monoclinic HfO2, ruthenium at the hafnium position, charge -1, spin 1/2, about C1 symmetry, nucleus: Hf with 7 O at 2.04 to 2.25 Å, 3.32 Å from the atom with the most spin by HSE06 hybrid DFT (remark: hardly checked against measurements for such a metal; the isotropic part lacks core polarization) -> ¹⁷⁷Hf HFC principal value A_ii (lowest in magnitude) 9.80 MHz, intermediate-magnitude principal value of the ¹⁷⁷Hf hyperfine tensor 9.94 MHz, largest-magnitude principal value of the ¹⁷⁷Hf hyperfine tensor 11.6 MHz
HfSiO4 (#141), vacant hafnium site, charge -3, spin 1/2, about Cs symmetry, nucleus: Hf with 8 O at 2.08 to 2.30 Å, 4.23 Å from the atom with the most spin by HSE06 hybrid DFT (remark: this charge is never the stable one; the isotropic part lacks core polarization) -> ¹⁷⁷Hf HFC principal value A_ii (lowest in magnitude) -1.09 MHz, intermediate-magnitude principal value of the ¹⁷⁷Hf hyperfine tensor -1.45 MHz, largest-magnitude principal value of the ¹⁷⁷Hf hyperfine tensor -1.54 MHz
HfZrO4 (#7), zirconium–oxygen divacancy, polar orthorhombic phase, Hf and Zr in alternate (001) planes, charge -3, spin 1/2, on the O site with 1 Hf and 2 Zr at a mean 2.11 Å, about C1 symmetry, nucleus: Hf with 6 O at 2.02 to 2.22 Å, 3.53 Å from the atom with the most spin by HSE06 hybrid DFT (remark: the isotropic part lacks core polarization) -> ¹⁷⁷Hf HFC principal value A_ii (lowest in magnitude) 180 MHz, intermediate-magnitude principal value of the ¹⁷⁷Hf hyperfine tensor 184 MHz, largest-magnitude principal value of the ¹⁷⁷Hf hyperfine tensor 211 MHz